Crystal; System; Functional; Remark; Result
(2×1)-reconstructed Si0.5Ge0.5(100) surface with one H bonded to each dimer atom and 4.9 HCl per nm² added afterward; recoil ejection of GeH2 from the surface, kick along the outward normal to the group GeH2 as a whole, which has 1 Ge-Si and 1 Ge-Ge bonds to the surface and whose Ge lies 3.36 Å below the highest atom, 1.22 nm² cell at 0 K, one trajectory after a recoil of 5.831 eV; r²SCAN molecular dynamics; -; "GeH2 center-of-mass kinetic energy along the surface normal at 13.99 fs 4.97 eV; GeH2 center-of-mass kinetic energy along the surface normal at 29.39 fs 3.35 eV; GeH2 center-of-mass kinetic energy along the surface normal at 49.19 fs 1.72 eV; GeH2 center-of-mass kinetic energy along the surface normal at 77.79 fs 0.69 eV; GeH2 center-of-mass kinetic energy along the surface normal at 123.2 fs 0.36 eV; GeH2 center-of-mass kinetic energy along the surface normal at 180.55 fs 0.27 eV"
elementary step CHCCH* + * → CHC* + CH* on W(110); -; non-spin-polarized r²SCAN+rVV10//rev-vdW-DF2 in VASP; "the same calculation in rev-vdW-DF2 missed its lab check; these minima needn't be the lowest"; "ΔE‡_fwd relative to the local minimum adjoining the TS on the reactant side 0.358 eV; barrier of the reverse reaction from the nearest minimum on the product side of the transition state 1.042 eV"